1. PdAu2 intermetallic (space group R-3m), (11-20) facet, 8.5 Å thin film: r2SCAN surface formation energy 1.32 J/m2